At the DFT-PBE level, neutral lithium at an interstitial site (Li_i) in BaO6SrTi2 (P4mm, No. 99) (30-atom supercell, elemental reference states) shows an energy of formation of 0.9 eV. At the DFT-r2SCAN level, a (010)-oriented HfNbO4 surface (Pmmn, No. 59) (thickness t = 7.2 Å) shows an E_vac − E_CBM of 3.0 eV.